Calculated properties

K5Ag6TbCu2F32 in C2 | HSE | enthalpy of formation -1.8 eV/atom